DFT results

conversion of the ring species cyclo[CH2CH2CH2CHCH]* to cyclo[CH2CH2CHCHCH]* with release of H* onto Cu(111); rev-vdW-DF2 (remark: this method missed its lab check); E_TS − E_IS, with the adsorbed reactant as initial state: 1.18 eV; TS energy vs. gas-phase reactant: 0.59 eV
H-occupied O vacancy in amorphous In-Zn oxide with In:Zn = 1:3, q = +1, d(H–Zn) = 1.78 Å, d(H–In) = 1.90 Å, d_min(H···O) = 2.74 Å; DFT-r2SCAN (remark: a learned potential made the glass; this method's wavenumbers just missed their lab check); harmonic ν_max of H: 1360 cm⁻¹; Bader atomic charge of H: -0.45 e
Si2N2O [Cmc21], C on N's site next to a vacancy of N, charge -1, spin 1/2, about C1 symmetry, nucleus: Si with 1 O at 1.64 Å and 2 N at 1.72 to 1.75 Å, with the most spin; PBEsol on HSE06 geometries; N↑ − N↓ in the atom's Voronoi cell: 0.383 electrons
gaseous Cu(hfac), name: (hexafluoroacetylacetonato)copper; ωB97M-V without VV10//ωB97X-D3(BJ) (remark: not checked against measurements); mean static electronic polarisability: 14.0 Å³
otherwise bare In2O3(111) slab in the bixbyite structure carrying 6.8 adsorbed HF per nm², removal of one surface atom as H2O(g), 1.78 nm² slab cell; rev-vdW-DF2//r2SCAN+rVV10 (remark: not checked against measurements; a rebuilt layer, which a real surface needn't reach; an upper bound); energy cost of removal at the easiest site found, with any ligands abstracted from the surface: 0.91 eV
Si(100)-(2×1) surface with every surface dimer terminated by one F per atom, etch step F2(g) → F (on a further Si and a further Si) + F (on the site's own Si), with the surface's Si-Si parted (the first reaction of F2 near the Si-Si back bond of (*Si)2SiF2; once the site has reacted with 1 F2), 1.18 nm² slab cell; r2SCAN+rVV10; zero-point correction to the adsorption energy before reaction: 0.02 eV; difference in zero-point vibrational energy between the product and the separated reactants: 0.05 eV
amorphous In-Ga-Zn oxide (In:Ga:Zn = 1:3:2), O atom (bonded to 1 In, 1 Ga and 1 Zn; 2.98 Å from the defect) at interstitial H (charge -1; as a hydroxyl; nearest metals Ga at 2.4 Å, Zn at 2.7 Å, Ga at 2.9 Å, In at 3.1 Å and In at 3.2 Å); HSE06 on r2SCAN geometries (remark: such values missed their lab check; a learned potential made the glass; metals trap two of the electrons, and in HSE06 such forms are almost never as stable as charge +1; includes a lasting rearrangement of the glass); C_Q(¹⁷O): 5.52 MHz
Al(CH3)2ClF(ads) → Al(CH3)2Cl(ads) + F(ads) on Al-terminated Al3Ta(110); rev-vdW-DF2 (remark: the barrier may be too low, as DFT didn't follow the whole path); Al-F separation at the saddle point for the dissociating bond: 2.78 Å; magnitude of the TS imaginary frequency with the slab atoms held fixed: 64 cm⁻¹; net charge on the adsorbate at the saddle point (Bader partitioning): -1.18 e; zero-point energy contribution to the forward activation barrier: -0.02 eV
a-InGaZnO4 obtained at a quenching rate of 270 K ps⁻¹, Ga atom (bonded to 4 O; 3.71 Å from the defect) at an O vacancy (charge 0; the missing O was bonded to 1 In and 3 Zn; nearest metals In at 1.4 Å, Zn at 1.7 Å, Zn at 2.1 Å, Zn at 2.4 Å and Ga at 3.7 Å); LAK on r2SCAN geometries (remark: such values missed their lab check; a learned potential made the glass; the sign means little, as η is near 1); ⁷¹Ga quadrupole coupling constant (C_Q): 11.4 MHz
monoclinic HfO2 [P21/c], Zr on Hf's site next to a vacancy of O, on the O site with 3 Hf neighbours at a mean 2.08 Å, net spin 0 μB at charge +2 and 1 μB at charge +1; DFT-HSE06 (remark: such values missed their lab check); PL FWHM (0 K, electron capture, initial charge +2): 0.50 eV
4H-silicon carbide, O–F complex (O_i–F_i), lowest-energy configuration for each charge state; DFT-r2SCAN (remark: not checked against measurements); relaxation volume for q = -1, E_F at the VBM: 16.7 Å³; relaxation volume at charge -1, Fermi level at the bottom of the conduction band: 16.3 Å³; sensitivity of the defect formation energy to biaxial tensile strain in the (001) plane, charge state -1, electron chemical potential at the VBM: -174 meV/%; dE_f/dε for uniaxial stress ∥ [100] (ε > 0 in tension, q = -1, E_F = E_VBM, min. over orientations): -86 meV/%; maximum strain derivative of the defect formation energy over orientations, uniaxial tension along [100], charge state -1, Fermi level at the VBM: -38 meV/%
Cu2O(100) slab with 5.6 bridge-bonded OH per nm² (native Cu oxide model), reaction HfCl4 → HfCl3* + Cl* at a full inhibitor layer of (dimethylamino)trimethylsilane (bound by SiMe3(NMe2) + H* → SiC3H9* + C2H7N; 2.8 per nm²), less one molecule per cell,, 1.43 nm² supercell, gas pressure 10 Pa; transition-state theory on rev-vdW-DF2//r2SCAN+rVV10 (remark: not checked against measurements; from a constrained structure, not a true saddle; with estimated vibrations); Arrhenius E_a of the reaction from the adsorbed state at 250 °C: 0.52 eV; log10 of the forward rate constant from the adsorbed state (s⁻¹) at 250 °C: 9.0; log10 of the rate constant of the reverse reaction in s⁻¹ at 250 °C: 6.8; log10 of forward reaction events per site per second at 250 °C, disregarding the reverse reaction: 4.1
fluorine substituting for oxygen in amorphous indium gallium zinc oxide (In:Ga:Zn = 4:1:1), site mean; DFT-HSE06 (remark: a learned potential made the glass; not checked against measurements; some sites trap no further electrons; some of its traps are shallow in r2SCAN, and may ionise in a larger cell); transition level ε(1+/1-) measured down from the CBM: -1.21 eV
amorphous In-Ga-Zn oxide (In:Ga:Zn = 4:2:3), In atom (bonded to 5 O at 2.07 to 2.29 Å), defect-free, quenched sample 4; DFT-r2SCAN (remark: such values missed their lab check, which had only other elements; a learned potential made the glass); ¹¹⁵In NMR quadrupolar coupling parameter C_Q: 325 MHz; η (EFG): 0.43
wurtzite gallium nitride, nitrogen–gallium divacancy (VN–VGa), total magnetization (μB): 1 for q = +1, 0 for q = 0; HISS + one-dimensional multiphonon theory with HSE06 coupling (remark: other routes probably dominate; depends on where the coupling is taken; such values missed their lab check badly, and real capture can be far faster); direct multiphonon-emission cross section for conduction-band electron capture at 300 K, q = +1: 2.7e-23 cm²
gas-phase dissociative ionization e⁻ + W(CO)5(CNMe) → W(CO)4(CNMe) + CO⁺ + 2 e⁻, CNMe: methyl isocyanide; r2SCAN-D4//ωB97X-D3(BJ) (remark: not checked against measurements); thermochemical threshold E_th(0 K): 15.90 eV
reaction Rh(acac)(CO)2* → Rh(CH3C(O)CHC(CH2)O)(CO)2* + H* on Rh(111) precovered with 6.4 CH3 per nm², 1.57 nm² cell, acac: acetylacetonate; harmonic transition-state theory on optB88-vdW//rev-vdW-DF2 (remark: the same calculation in rev-vdW-DF2 missed its lab check on clean surfaces' barriers; the barrier may be too high, as the path starts above the reactants' lowest state; may be too fast, as any rise to the separated fragments isn't counted); log10 k_fwd (s⁻¹) at 200 °C: -2.1; log10 k_fwd (s⁻¹) at 300 °C: 0.3; log10 k_fwd (s⁻¹) at 400 °C: 2.0; log10 of the reactive sticking coefficient at 300 °C, neglecting site blocking by the layer: 0.0
bare W(110), reaction Hf(NMe2)4 → C8H23HfN4* + H* (by C-H scission; Hf(NMe2)4 = tetrakis(dimethylamido)hafnium) at a full inhibitor layer of 1,2,4-triazole (bound by triazole → C2H3N3*; 2.7 per nm²), 1.48 nm² cell; r2SCAN+rVV10; interatomic distance between the reacting carbon and hydrogen atoms at the transition state: 1.66 Å; interatomic distance between the reacting hydrogen and tungsten atoms at the transition state: 2.96 Å; interatomic distance between the reacting carbon and tungsten atoms at the transition state: 3.12 Å
reaction Ru(cymene)(chd)* + O* → Ru(cymene)* + cyclo[CH(O)CH2CH2CHCHCH]* on Ru(10-15), chd: 1,3-cyclohexadiene, cymene: p-cymene; harmonic transition-state theory on optB88-vdW//rev-vdW-DF2 (remark: the same calculation in rev-vdW-DF2 missed its lab check on barriers; the barrier may be far too high, as the path may not begin at the reactant's lowest pose); base-10 logarithm of the per-site forward rate constant in s⁻¹ at 200 °C and unit coverages: -15.6; base-10 logarithm of the per-site forward rate constant in s⁻¹ at 300 °C and unit coverages: -10.5; base-10 logarithm of the per-site forward rate constant in s⁻¹ at 400 °C and unit coverages: -6.9; log10 of the backward rate constant in site⁻¹ s⁻¹ at 300 °C and unit coverages: -4.8
wurtzite AlN with Be on 4.17% of the cation sites and Zr on 4.17% of the cation sites, stress-free, one quasi-random Al44Be2Zr2N48 cell; DFT-HSE06 (remark: the same calculation in r2SCAN+rVV10 missed its lab check); k_t^2: 8.4 %
C2H5 adsorbed on Si-terminated CoSi2(111); rev-vdW-DF2 (remark: this method missed its lab check); formation energy w.r.t. CH4(g) + H2(g): 0.73 eV
gaseous NbS2, name: niobium disulfide; ωB97M-V without VV10//ωB97X-D3(BJ) (remark: not checked against measurements); mean static electronic polarisability: 14.8 Å³
hydroxylated monoclinic ZrO2(-111), with 4.5 bridging OH per nm², reaction O-Zr(NMe2)3* + O3 → O-Zr(NMe2)2(NMeCH2-OOOH)* (oxidant's insertion; following O-H* + Zr(NMe2)4 → O-Zr(NMe2)3* + HNMe2; the grafted Zr is bonded to two O of the surface), 1.33 nm² cell; transition-state theory on ωB97M-V//r2SCAN+rVV10 (remark: not checked against measurements; a higher saddle may lie on the way; a lower path may exist; one determinant describes ozone poorly); log10 of the reaction rate per free site in s⁻¹ from the gas at 1 Torr and 300 °C: 1.6; log10 of the reaction rate per free site in s⁻¹ from the gas at 1 Torr and 400 °C: 1.8
gaseous SiF(NH2), name: amidofluorosilicon; ωB97M-V//ωB97X-D3(BJ) (remark: not checked against measurements); vertical ionization potential: 9.80 eV; adiabatic ionization potential: 9.37 eV